DFT results

SCAN+rVV10 run on Ge2Si3 (I41), B on the Si site (next to 1 Ge and 3 Si), 1 out of 24 (remark: doubtful: it includes the strain energy of another functional's geometry) finished: substitution energy = 0.8 eV
rev-vdW-DF2 run on CoPt4Ni4 (I4/mmm), Ag substituting for Ni, 1 in 12 (remark: doubtful: it includes the strain energy of another functional's geometry) finished: substitution energy = 0.7 eV
DFT (PBEsol) run on WMoTe4, Nb on the W site in a sheet, 1 out of 6 (remark: doubtful) finished: substitution energy = -1.0 eV
DFT-LDA run on Ni8P (I4/mmm), Pt on the Ni site (next to 11 Ni and 1 P), 1 out of 24 (remark: doubtful: it includes the strain energy of another functional's geometry) finished: substitution energy = 0.1 eV
BEEF-vdW run on CuMn2Ge2 (P2/c), As on the Ge site (6-fold site), 1 out of 12 (remark: doubtful: it includes the strain energy of another functional's geometry) finished: substitution energy = 0.1 eV
HSE06 hybrid DFT run on Pd3B (Pnma), Pt on the Pd site (13-fold site), 1 out of 24 (remark: doubtful: it includes the strain energy of another functional's geometry) finished: substitution energy = 0.0 eV
PET-OMat-S (machine-learned potential) run on Rb2AgBr3 (Pnma), Hg on the Ag site, 1 out of 8 finished: substitution energy = 0.7 eV
PET-OMat-S (machine-learned potential) run on La5Pb3S (P63/mcm), Sb substituting for Pb, 1 in 12 finished: substitution energy = -1.1 eV
DFT (PBEsol) run on InGaAsSb (Pmn21), Ge on the Ga site, 1 out of 8 finished: substitution energy = 1.0 eV
r2SCAN meta-GGA run on Cs2PdBi2 (C2/c), K on the Cs site (18-fold site), 1 out of 12 finished: substitution energy = 0.3 eV
DFT (PBEsol) run on BaNCOI (Pnma), Si on the C site, 1 out of 8 finished: substitution energy = 0.5 eV
PET-OMat-S (machine-learned potential) run on Ti2Pt2NiCuAl2 (P-4m2), Zn substituting for Cu, 1 in 4 finished: substitution energy = 0.1 eV
HSE06 hybrid DFT run on Ba2CaAl2As4 (P-1), Sn on the Al site, 1 out of 8 (remark: doubtful) finished: substitution energy = 1.7 eV
r2SCAN meta-GGA run on MgTi2Sn (P4/mmm), Au substituting for Mg, 1 in 8 finished: substitution energy = -0.7 eV
r2SCAN meta-GGA run on chalcopyrite CuBSe2 (I-42d), Na on the Cu site, 1 out of 8 finished: substitution energy = -0.6 eV
mBEEF run on Cr3Si-type V3Ge, Cr on the Ge site, 1 out of 8 (remark: doubtful: it includes the strain energy of another functional's geometry) finished: substitution energy = 1.6 eV
r²SCAN+D3(BJ) run on Ca6Ge2O (P21/c), F on the O site, 1 out of 4 finished: substitution energy = 1.2 eV
DFT (PBEsol) run on LaIr2Ga2 (I4/mmm), Ge on the Ga site, 1 out of 10 finished: substitution energy = -0.4 eV
PET-MAD-S 1.6 (machine-learned potential) run on MgAuAg3 (C2/c), Li on the Mg site, 1 out of 6 finished: substitution energy = 0.1 eV
HSE06 hybrid DFT run on CaRu2P2 (I4/mmm), K on the Ca site, 1 out of 5 finished: substitution energy = 2.3 eV
r²SCAN+SOC run on Y6CoSn2 (P31m), Cd on the Sn site, 1 out of 6 (remark: doubtful: it includes the strain energy of another functional's geometry) finished: substitution energy = 1.3 eV
r2SCAN meta-GGA run on MgIn9Ga2 (P4/mmm), Zn substituting for Ga, 1 in 4 finished: substitution energy = 0.2 eV
DFT (PBEsol) run on CaPd2Au4 (I4/mmm), Zn on the Pd site, 1 out of 8 finished: substitution energy = -0.6 eV
r2SCAN meta-GGA run on CsRb3Zn2Sn2 (Pm), Li on the Zn site, 1 out of 8 finished: substitution energy = 0.3 eV
DFT (PBEsol) run on NiP2 (Pnnm), Cu on the Ni site, 1 out of 8 finished: substitution energy = 1.7 eV
rVV10 run on BiSb5S2Te7 (P1), Ge on the Sb site (site 2 of 5), 1 out of 10 finished: substitution energy = 0.3 eV
MS1 run on ZrTiTe4 (P2/m), Sn on the Ti site, 1 out of 4 (remark: doubtful: it includes the strain energy of another functional's geometry) finished: substitution energy = 2.2 eV
rVV10 run on TaS4 (C2/c), I on the S site (site 4 of 4), 1 out of 32 finished: substitution energy = 0.1 eV
SevenNet-0 (machine-learned potential) run on Ti2FeIr2PdAl2 (P-4m2), Ag on the Ir site (8-fold site), 1 out of 8 finished: substitution energy = 2.6 eV
DFT (PBEsol) run on Fe5Al8 (I-43m), Pd substituting for Fe (12-fold site), 1 in 10 finished: substitution energy = -0.5 eV
r²SCAN+SOC run on 2H-ScCuO2 (P63/mmc), Hf substituting for Sc, 1 in 8 (remark: doubtful: it includes the strain energy of another functional's geometry) finished: substitution energy = 2.0 eV
MACE-MPA-0 (machine-learned potential) run on Ba2MgO3 (C2/c), S substituting for O (site 1 of 4), 1 in 12 finished: substitution energy = 2.5 eV